Formula  Symmetry  Case  Method  Remark  Work function [eV]
rhombohedral Ir3Al4  R-3m  (0001) face, d_slab = 6.7 Å  r2SCAN  doubtful  4.49
tetragonal PtTe  P42/mmc  (101) face, d_slab = 3.4 Å  HSE06  -  5.73
hexagonal ScZr8  P6/mmm  (10-10) face, d_slab = 7.4 Å  LDA  -  3.75
orthorhombic RuCrP2  Pmc21  (010) face, d_slab = 12.2 Å  PBEsol  -  4.28
orthorhombic TiCu4  Pnma  (100) face, d_slab = 6.7 Å  HISS  -  4.11
Ta2W5  R-3m  (0001) surface, 19.3 Å film  HSE06  -  4.24
Y4CTe2  C2/m  (001) surface, 21.8 Å film  MS-PBEl  -  2.63
TiPdNiAu  -  slab model of the (100) surface, slab thickness of about 8 Å  LDA  -  4.81
trigonal PtAg  P-3m1  (0001) face, d_slab = 9.5 Å  HSE06  -  4.60
tetragonal W5Mo  P4/mmm  (101) face, d_slab = 12.0 Å  MS0  -  4.05
rhombohedral RhPd3As8  R-3  (0001) face, d_slab = 6.9 Å  HSE06  doubtful: the cells may differ in a second way, such as a distortion that only some of them made, so their differences needn't come from the stated change  4.91
TiV6Mo5  -  slab model of the (010) surface, approx. thickness: 13 Å, orientation: {110} (parent cubic basis), substitution: Ta for outermost V  PBEsol  -  4.88